Simulation summary

## Lu3BiO4Br4 (space group I4mm)
PBEsol results
remark: doubtful: it includes the strain energy of another functional's geometry
LuOBr–BiOBr mixing energy (P4/nmm endmembers as reference): 25.25 meV/atom